amorphous Al₂O₃ with 7.2×10¹⁴ OH/cm², reaction O-H* + WF6 → O-WF5* + HF at a full inhibitor layer of aniline (bound by aniline + OH* → C6H6N* + H2O; 4.5 per nm²), 1.11 nm² cell, gas at 10 Pa | transition-state theory on rev-vdW-DF2//r2SCAN+rVV10 (remark: not checked against measurements; a higher saddle may lie on the way; an unconfirmed saddle; one patch of a glass that a learned potential made; the slab has a lower form; with estimated vibrations) | log10 of the forward rate constant from the adsorbed state (s⁻¹) at 400 °C: -9.2
α-quartz SiO2 (P3221), Pd on Si's site, net spin 2 μB at charge 0 and 1 μB at charge -1, in a metastable form at charge -1 | DD-r2SCAN (remark: the spin is unsure; a lower state was found; such barriers missed their lab check, and real ones can be far lower) | non-radiative hole-capture barrier by Marcus theory, starting from charge state -1: 1.88 eV
conversion of singlet octahedral [ScF₄(H₂O)₂]⁻ to singlet trigonal bipyramidal [ScF₄(H₂O)]⁻ in aqueous solution, balanced by liquid water | ωB97M-V/SMD//B3LYP-D4 with no outer waters (remark: not checked against measurements) | change in standard Gibbs free energy at 25 °C: 8.7 kJ mol⁻¹
tetragonal TiSb₂ (I4/mcm, No. 140), r2SCAN structure | LAK + Boltzmann transport with a constant mean free path (remark: not checked against measurements) | transverse Lorentz-force magnetoresistance Δρ/ρ (mean over three axes, B × MFP = 100 T nm): 3.3 % | transverse Lorentz-force magnetoresistance Δρ/ρ (mean over three axes, B × MFP = 1000 T nm): 100 % | orbital Δρ/ρ (B ∥ I, three-axis average, Bℓ = 100 T nm): 2.5 % | orbital Δρ/ρ (B ∥ I, three-axis average, Bℓ = 1000 T nm): 41 %
Nb₂GaC MAX phase (P6₃/mmc, No. 194), r2SCAN structure | r2SCAN + Boltzmann transport with a constant relaxation time (remark: this method missed its lab check on Hall coefficients for a constant mean free path; a component's sign depends on the scattering that is assumed; so anisotropic that a polycrystal's value can lie far from the mean) | ordinary Hall coefficient R0 at 295 K in a weak field parallel to a (negative for electron-like carriers): -3.79 ×10⁻¹⁰ m³/C | ordinary weak-field Hall coefficient at 295 K with the field along the c axis (negative for electron-like carriers): -0.078 ×10⁻¹⁰ m³/C | orientationally averaged weak-field ordinary Hall coefficient at 295 K: -2.56 ×10⁻¹⁰ m³/C
gas-phase dissociative ionization e⁻ + Mg(NH2)(OiPr) → Mg(NH2) + OiPr⁺ (rearranged) + 2 e⁻ | r2SCAN-D4//ωB97X-D3(BJ) (remark: not checked against measurements) | thermochemical reaction threshold ΔE(0 K): 9.58 eV
reaction cyclo[CH2CH2CH2CHCH]* → cyclo[CH2CH2CHCHCH]* + H* on Al-terminated γ-TiAl(110) | rev-vdW-DF2 (remark: this method missed its lab check) | forward barrier Ea,fwd, referenced to the adsorbed reactant: 1.15 eV | apparent activation energy relative to the gas-phase reactant: 0.61 eV
amorphous 3:1:1 indium-gallium-zinc oxide, O atom (bonded to 3 In; to 4 In without the defect; 3.22 Å from the defect) at an O vacancy (charge 0; the missing O was bonded to 3 In and 1 Ga; nearest metals Ga at 1.6 Å, In at 1.8 Å, In at 2.4 Å, In at 2.7 Å and In at 3.4 Å) | HSE06 on r2SCAN geometries (remark: such values missed their lab check; a learned potential made the glass) | oxygen-17 quadrupolar coupling C_Q: 4.52 MHz
zinc-blende GaAs (F-43m), Ga on As's site, charge -2, atom: Ga with 4 Ga at 2.36 Å, part of the defect | HSE06 ΔSCF on r2SCAN geometries (remark: such values missed their lab check, which had only other elements; one k-point can split like atoms by about 0.3 eV) | Ga 2p core-level shift relative to the perfect crystal: -2.34 eV
CrCl(OH)₃(H₂O)₂⁻ (aq), octahedral, quartet | B3LYP-D4/C-PCM with no outer waters | bond distance between Cr and Cl: 2.477 angstrom | smallest Cr–O bond length to a hydroxido ligand: 1.916 angstrom | max. chromium–hydroxide bond length r(Cr–OH): 1.923 angstrom | shortest Cr–OH2 bond length: 2.158 angstrom | longest Cr–OH2 bond length: 2.164 angstrom
cubic NiAl (Pm3̄m, No. 221), unsupported (110) film with a thickness of 1.82 nm, made, 9 atomic layers, with 8.6 O atoms/nm² adsorbed in an ordered layer on the top face, 300 K, current along [1-10] | RPBE on rescaled r2SCAN geometries (remark: not checked against measurements) | Sharvin conductance per unit width with EF shifted by -0.2 eV: 12.7 G₀/nm | Sharvin conductance per unit width with EF shifted by -0.1 eV: 13.3 G₀/nm | Sharvin conductance per unit width with EF shifted by +0.1 eV: 13.8 G₀/nm | Sharvin conductance per unit width with EF shifted by +0.2 eV: 14.0 G₀/nm
tetragonal ZrO₂ (P4₂/nmc, No. 137), tetragonal structure, in shear on (011) along [100], other stresses relaxed | DFT (r2SCAN) | normal strain εn across the shear plane at γ = 1.4%: 0.0 % | normal strain εn across the shear plane at γ = 2.4%: 0.0 % | normal strain εn across the shear plane at γ = 3%: -0.1 % | normal strain εn across the shear plane at γ = 3.5%: -0.1 % | normal strain εn across the shear plane at γ = 3.9%: -0.2 % | normal strain εn across the shear plane at γ = 4.4%: -0.2 %
gaseous CrBr3⁺, triplet, cation of: chromium tribromide | ωB97M-V//ωB97X-D3(BJ) (remark: a ground state's spin is unsure; spin-contaminated) | quintet–triplet electronic energy gap (EQ − ET): 0.13 eV
substitutional N on the O site in a W(110)/monoclinic HfO₂(010)/W(110) stack with 5.6 excess O atoms per nm², 9.0 Å from the electrode's outer plane at interface 1, in the monoclinic HfO2, at a site bonded to 3 Hf, 9.4×10¹³ per cm² | DFT (r2SCAN) (remark: one site in one model; the defect moves or rebonds away from this site) | charge state of the defect when the electrode sets the Fermi level: -1 e | number of electrons transferred from the defect to the electrode (Bader): -0.39 | Q_Bader(N): -1.67 e | d(N–Hf), shortest bond of the N atom: 2 angstrom
sinoite (Si₂N₂O), Mgᵢ diffusion, path: the lowest for long-range travel along one line, charge +2 | hybrid DFT (HSE06) (remark: not checked against measurements) | migration barrier: 0.56 eV | migration volume ΔVm = ∂Em/∂P: 9.7 Å³ | strain derivative of the migration barrier for biaxial strain in the (001) plane (tensile positive): -121 meV/% | slope of the hopping barrier versus tensile strain for uniaxial loading along [100]: 36 meV/%
Zr₂Al₂O₇ (amorphous), one H2O molecule, at one cell's lowest site, centred 2.06 Å from the nearest atom of the undisturbed glass, closest contact H to O 1.32 Å | r2SCAN+rVV10 (remark: not checked against measurements; a learned potential made the glass; bonds of the glass change; for the intact gas, which may also react with the glass) | solution energy (relative to the free gas, negative if bound): -0.75 eV | ZPE correction to the solution energy: 0.08 eV
amorphous 3:1:2 indium-gallium-zinc oxide, O atom (bonded to 2 In and 2 Zn; 3.15 Å from the defect) at interstitial H (charge -1; as H on metal; nearest metals Zn at 1.7 Å, Zn at 1.7 Å, In at 3.0 Å, In at 3.2 Å and Ga at 3.3 Å) | DFT (r2SCAN) (remark: not checked against measurements; a learned potential made the glass; the structure isn't a minimum in HSE06; usually not the lowest form at this charge; includes a lasting rearrangement of the glass; without the cell's charged background, about 0.2 eV higher per unit of positive charge; with the core hole its sign may differ) | initial-state chemical shift of the O 1s binding energy from its mean in the defect-free film: 0.02 eV | defect-induced initial-state shift in the O 1s binding energy of the same atom: -0.04 eV
clean (0001) surface of ruthenium, N atom (bonded to 3 Ru of the surface) of adsorbed atomic N, coverage 0.99 per nm² | r2SCAN+rVV10 | N(adsorbate)-Ru(surface) bond distance: 1.91 angstrom | height along the surface normal, measured from the adsorbate-free slab's topmost heavy atom: 1.0 angstrom
gaseous ZrMe4, name: tetramethylzirconium | binary-encounter-Bethe (BEB) theory on Hartree-Fock orbitals with an ωB97M-V threshold (remark: not checked against measurements; Hartree-Fock's electronic state may differ from DFT's) | electron-impact total ionization cross section (TICS) at 70 eV: 17.7 Å² | electron-impact total ionization cross section (TICS) at 100 eV: 17.0 Å² | electron-impact total ionization cross section (TICS) at 200 eV: 13.2 Å² | electron-impact total ionization cross section (TICS) at 500 eV: 7.61 Å² | electron-impact total ionization cross section (TICS) at 1000 eV: 4.59 Å²
gas-phase dissociative ionization e⁻ + Ge(O)Me2 → GeMe2⁺ + O + 2 e⁻ | r2SCAN-D4//ωB97X-D3(BJ) (remark: not checked against measurements) | thermochemical reaction threshold ΔE(0 K): 12.65 eV
gaseous TiMe4, name: tetramethyltitanium | ωB97X-D3(BJ) | zero-point vibrational energy: 3.723 eV
SiHCH₂CHCH₂ adsorbed at the Si-terminated (011) face of MnP-structured RhSi, with axes b < a < c | rev-vdW-DF2 | Bader charge on the adsorbate (net): -0.65 e | adsorption-induced work function change at a coverage of one adsorbate per 1.58 nm²: -0.26 eV | ω_max of the adsorbate (harmonic): 2972 1/cm
singly coordinated O bonded to one Al near the a-Al₂O₃/monolayer MoS₂ interface, 0.3 Å into the amorphous Al2O3 from interface 2 | HISS (remark: one site in one model; shallow levels aren't counted; a nearby site is lower; a lower state of another sort isn't counted; includes a wider rearrangement of the stack) | stable charge q (EF at the ML MoS₂ VBM): 1 e | q_stable (EF = E_CBM of monolayer MoS₂): -1 e
wurtzite AlN with Ca on 16.7% of the cation sites and Zr on 16.7% of the cation sites, (0001) film at +1% biaxial strain, one quasi-random Al32Ca8Zr8N48 cell | DFT (r2SCAN) (remark: the same calculation in r2SCAN+rVV10 missed its lab check) | optical dielectric constant normal to the c-axis: 5.09 | ε∞,∥: 5.25
scandium-doped wurtzite AlN (8.33% of cation sites), (0001) film at +1% biaxial strain, one quasi-random Al44Sc4N48 cell | DFT-LDA (remark: not checked against measurements) | static relative permittivity εr normal to c at constant strain: 8.66 | c-axis static dielectric constant, strain-clamped: 10.77
the gas-phase reaction LiF → Li + F | PBE0-D3(BJ) (remark: not checked against measurements) | bond dissociation enthalpy at 298 K: 544.7 kJ mol⁻¹ | reaction entropy ΔSr (298 K, 1 bar): 97 J/(mol K)
tetragonal Al₃Ta (211) (I4/mmm, No. 139), outer planes as cut: Ta/Al/Al/Al at depths of 0.0/0.4/0.8/1.3 Å, axes: 3.8 × 3.8 × 8.6 Å | optB88-vdW//rev-vdW-DF2 (remark: not checked against measurements) | work function φ: 3.99 eV; vs experiment: Al3Ta (phase not stated): work function = 3 eV (1500 K, approximate)
transition state in the aqueous cleavage of the Si-O bond of Si(CH3)(OH)2-OSi(OH)3 (a cluster model of a low-k organosilicate) by water (helped by H3PO4), 3 further explicit waters, etchant at 1 mol/L, direct path with no adduct; at this point: Si-O forms, Si-O breaks and 2 H transfers | ωB97M-V/SMD//B3LYP-D4 | bond order (Wiberg) of the Si–O linkage to the departing fragment: 0.42 | q_IAO(central Si): 1.78 e | IAO charge q(O) of the leaving atom: -0.91 e | Si-O WBO (bond being formed): 0.37
amorphous HfO₂ with 6.7×10¹⁴ OH/cm², hexafluoroacetylacetone (enol) adsorbed, 1.19 nm² cell | ωB97M-V//r2SCAN+rVV10 (remark: not checked against measurements; one patch of a glass that a learned potential made) | E_ads of the molecule (negative = bound): -1.28 eV
amorphous InGaZnO4 (cooled at 270 K/ps), O atom (bonded to 2 In and 2 Ga; 3.30 Å from the defect) at an O vacancy (charge +2; the missing O was bonded to 2 In and 1 Zn; nearest metals Zn at 2.0 Å, In at 2.0 Å, In at 2.6 Å, Ga at 3.1 Å and Ga at 3.2 Å) | HSE06 on r2SCAN geometries (remark: such values missed their lab check; a learned potential made the glass) | oxygen-17 quadrupolar coupling C_Q: 3.80 MHz
CH₂CH(ads) → C₂H₂(ads) + H(ads) on CoAl(110) with mixed Al/Co termination | r2SCAN+rVV10//rev-vdW-DF2 (remark: the same calculation in rev-vdW-DF2 missed its lab check; the slab's lower magnetic state isn't used) | forward barrier Ea,fwd, referenced to the adsorbed reactant: 0.49 eV
polar Pca2₁ Hf₀.₅Zr₀.₅O₂ containing La on 6.25% of cation sites together with compensating O-site vacancies on 1.56% of O sites, (111) film at +2% biaxial strain, one quasi-random Hf15Zr15La2O63 cell | DFT-LDA (remark: not checked against measurements) | εr^S (static, mean): 27.1 | static dielectric constant normal to the film at fixed strain: 26.2 | average high-frequency dielectric constant ε∞: 5.28 | long-axis (a) static dielectric constant, strain-clamped: 22.5 | b-axis static k value at fixed strain: 28.0 | polar-axis (c) static dielectric constant, strain-clamped: 30.8